[PBEsol ΔSCF on r2SCAN+rVV10 geometries] Si(100)-(2×1) slab with one OH at the same end of every dimer in a row and one H at the opposite end, Cl atom (bonded to B; one of 3 alike) of intact adsorbed BCl3, coverage = 0.85/nm2 (remark: not checked against measurements; at best metastable, as a reacted form is lower): Cl 2p3/2 binding energy shift relative to Cl bonded to B in gas-phase BCl₃ = -3.34 eV
[r2SCAN + Landauer transport] bcc Mo(110) / 7.2 Cl atoms per nm² / hcp Ru(0001) junction, lower crystal first, 14:15 ratio of surface cells, max. strain 1.4%, 11° between close-packed directions of adjacent crystals (remark: this method missed its lab check on sharp joins of pure metals; an idealized interface; a lower structure may exist): AR = 1.59 fΩ m², average electron reflection coefficient, incident from the bottom Mo = 63.3 %, mean probability of electron backscattering into the upper Ru for incidence from that side = 74.1 %, area-normalised Landauer conductance, G/A = 0.4324 ×10¹⁵ S/m²
[ωB97M-V//ωB97X-D3(BJ)] unimolecular gas-phase decomposition of the rearranged WBr₆ monocation to WBr₅⁺ + Br (remark: not checked against measurements): reaction energy for dissociation at 0 K = 0.99 eV
[r2SCAN+rVV10] polar orthorhombic (Pca21) ZrO2 with Sr on 3.12% of the cation sites and compensating vacancies on 1.56% of the O sites, (001) film at -2% biaxial strain, one quasi-random Zr31SrO63 cell, uniform polarization reversal with oxygen crossing the cation planes, through Pbcm (remark: not checked against measurements): polarization switching barrier = 115.2 meV per formula unit, energy of the switched state relative to the initial state, with the dopant sites unchanged = -0.1 meV per formula unit, ferroelectric polarization P_s along c, half of the total reversal 2P_s = 62.6 μC/cm²
[PBEsol on rescaled r2SCAN geometries] CoSi₂ [Fm3̄m, No. 225], unsupported (100) film with a thickness of 0.71 nm, made, 5 atomic layers, Si-terminated on both sides, ordered N adlayer of 7.1 atoms/nm² on the top surface, T = 300 K, transport along [001] (remark: not checked against measurements): ballistic electrical conductance per unit width with a rigid -0.2 eV shift of the Fermi level = 5.40 G₀/nm, ballistic electrical conductance per unit width with a rigid -0.1 eV shift of the Fermi level = 5.01 G₀/nm, ballistic electrical conductance per unit width with a rigid +0.1 eV shift of the Fermi level = 4.88 G₀/nm, ballistic electrical conductance per unit width with a rigid +0.2 eV shift of the Fermi level = 4.94 G₀/nm
[LAK ΔSCF on r2SCAN geometries] a-InGaZnO₄ at a low density of 5.53 g/cm³, Ga atom (neighbours O at 1.81, 1.84 and 1.89 Å; H at 1.63 Å; nearest metal Ga at 2.99 Å; 1.63 Å from the defect) at an O vacancy holding one H (charge +1; as H on metal; the missing O was bonded to 1 In, 1 Ga and 1 Zn; nearest metals Ga at 1.7 Å, Zn at 2.0 Å, In at 2.3 Å, Ga at 2.8 Å and Ga at 3.3 Å) (remark: not checked against measurements; a learned potential made the glass; includes a lasting rearrangement of the glass; without the cell's charged background, about 0.2 eV higher per unit of positive charge): ΔBE(Ga 2p) relative to the Ga mean in the defect-free film = 0.87 eV
[r2SCAN+rVV10] Ti [P63/mmc]: atomization energy per atom = 4.88 eV/atom; vs measured: Ti (hcp, P63/mmc): cohesive energy 468.92 kJ/mol
[ωB97M-V//ωB97X-D3(BJ)] gaseous Ga(CF3)2, name: bis(trifluoromethyl)gallium (remark: not checked against measurements): vertical ionization energy = 9.14 eV, adiabatic ionisation potential (AIP) = 7.97 eV, vertical EA = 2.18 eV, electron affinity (adiabatic) = 2.86 eV, negative-ion vertical detachment energy = 3.40 eV
[r2SCAN + T-matrix and Boltzmann transport] rock-salt MgO, Au_{Mg}, charge state +1, 2 unpaired electrons, free-carrier scattering neglected (remark: this method missed its lab check on dopants that give free carriers; the defect's scattering is probably a little low; leaves out scattering by the defect's spin or reorientation): κ_lat(300 K) at a defect concentration of 1×10¹⁷ cm⁻³ = 53.7 W/(m·K), lattice thermal conductivity at 300 K for a defect concentration of 1 × 10¹⁸ cm⁻³ = 53.3 W/(m·K), lattice thermal conductivity κ_l (300 K, 1e19 defects/cm³) = 50.2 W/(m·K), lattice thermal conductivity κ_L (300 K, 1e20 defects/cm³) = 37.1 W/(m·K), κ_ph (T = 300 K, n_def = 1 × 10²¹ cm⁻³) = 14.6 W/(m·K)
[scalar-relativistic r2SCAN] Ne–Se pair (neutral atoms, isolated), spin treatment: unrestricted, state: lowest found: net number of unpaired electrons at 1.8 Å = 0.00, net number of unpaired electrons at 2 Å = 2, net number of unpaired electrons at 2.2 Å = 2, net number of unpaired electrons at 2.4 Å = 2, net number of unpaired electrons at 2.6 Å = 2, net number of unpaired electrons at 2.8 Å = 2
[DLPNO-CCSD(T)/CBS//B3LYP-D4 plus ωB97M-V/SMD solvation] Si–O bond cleavage in Si(OH)₂F-OSiH₃ (a cluster model of SiO₂) by NH₃ in aqueous solution, 3 extra explicit H2O, [etchant] = 1 M, associative alternative to the lowest pathway found (remark: this method missed its lab check): maximum Gibbs energy rise from the reactants or any minimum to a later transition state at 25 °C = 117.0 kJ/mol
[r2SCAN meta-GGA] amorphous indium-zinc oxide (1:3 In:Zn), O atom (bonded to 1 In and 3 Zn at 2.00 to 2.20 Å), undefected host, quenched structure no. 2 (remark: such values missed their lab check; a learned potential made the glass): ¹⁷O quadrupole coupling constant (C_Q) = 4.43 MHz, quadrupolar asymmetry = 0.13
[rev-vdW-DF2] the reaction Ti(CH3)2(Cp)* → Ti(CH3)(Cp)* + CH3* on Si-terminated C49-TiSi2(021) (axes a < c < b): d(Ti–C) at the transition state for the bond being cleaved = 2.75 angstrom, transition-state imaginary-mode wavenumber with immobile slab atoms, sign dropped = 45 cm^-1, transition-state net Bader charge of the adsorbate = -0.08 e, E_ZPE(TS) − E_ZPE(IS) = 0.04 eV
[DFT (PBEsol)] Al-doped rutile TiO₂ with 2 Al replacing Ti and 1 O vacancy per 16 formula units, most stable candidate in the search, 0% biaxially strained (001) layer with Cm symmetry, rutile prototype axes with b ≥ a (remark: the same calculation in PBEsol on the r2SCAN+rVV10 structure missed its lab check): a-axis high-frequency permittivity ε_∞ = 6.16, b-axis optical permittivity = 6.16, cc component of the high-frequency dielectric tensor ε_∞ = 7.55
[HSE06 on r2SCAN geometries] amorphous In-Ga-Zn oxide (In:Ga:Zn = 1:2:1), Ga atom (neighbours O at 1.78, 1.79 and 1.89 Å; nearest metal Zn at 2.73 Å; 1.83 Å from the defect) at an O vacancy holding one H (charge 0; as H on metal; the missing O was bonded to 1 In and 2 Ga; nearest metals In at 1.5 Å, Ga at 1.8 Å, Zn at 2.3 Å, Ga at 2.8 Å and Zn at 3.7 Å) (remark: a learned potential made the glass; this form is never the stable one in HSE06): s-projected atomic spin population (PAW sphere) = 0.026 electrons, p-orbital spin population in the atom's PAW sphere = 0.066 electrons, on-site d spin population (PAW sphere) = 0.017 electrons
[HSE06 hybrid DFT] zinc-blende GeSi, Mn_{Si} (remark: unreliable, as a larger cell changes the relaxation energy greatly; this method missed its lab check on levels): ⟨ħω⟩ (e⁻ capture, initial q = 0) = 33 meV